{"compound": "bare Co(0001) slab", "system": "reaction CoCp2 → C10H9Co* + H* (by C-H scission; CoCp2 = bis(cyclopentadienyl)cobalt) at a full inhibitor layer of acetylacetone (enol) (bound by Hacac → C5H7O2* + ½ H2; 2.7 per nm²), less one molecule per cell,, 1.47 nm² supercell", "method": "r2SCAN+rVV10", "remark": "its electronic state is in doubt", "Bader charge of the reacting Co atom at the transition state [e]": 0.02, "Bader charge of the reacting C atom at the transition state [e]": -0.27, "Bader charge of the reacting H atom at the transition state [e]": -0.05}